PBEsol predicts that the band of the antisymmetric C-H stretch of CH3 bonded to two Al (the higher in wavenumber of 2 such; one mode per cell) at the reacting site after the step O-SiMe3* + Al2Me6 → O-Al2Me5* + SiMe4 (earlier: SiMe3(NMe2) binds at O-H and loses NMe2 as HNMe2) on α-cristobalite SiO2(101) with a single-silanol density of 4.9 nm⁻² (cell covering 1.6 square nanometres) (remark: such values missed their lab check in r2SCAN+rVV10; the product may have lower forms) has a harmonic vibrational frequency of 3076 cm^-1.